Simulation summary

We ran HSE on SrCa3O4 [Cmmm] (remark: the crystal is unstable) and found that its −ΔE_rxn with H2O(s) is 0.92 eV per molecule.

When the (0 0 1) surface of Rb-Au-Cd compound RbAu₃Cd₅ [Cmcm] is calculated with r²SCAN, the surface energy is 0.53 J/m².